Simulation summary

[revPBE+D3] chalcopyrite CuInS2 [I-42d, #122]: P-wave velocity = 4.67 km s⁻¹, speed of sound (shear) = 2.20 km s⁻¹, Debye temperature θD = 265 K [experiment: Debye temperature = 273 K (roquesite, extrapolated to 0 K)]